Calculated properties

Compound	Symmetry	Case	Method	Remark	Bond length d of the most stretched Pd–Pd pair at a tensile strain of 11.2% [Å]	Bond length d of the most stretched Pd–Pd pair at a tensile strain of 12.5% [Å]
palladium	Fm-3m	[110] tensile deformation with full transverse and shear relaxation	r²SCAN	a lower, probably false magnetic state was set aside; run without spin, though a magnetic state lies lower at the highest stress	3.076	3.110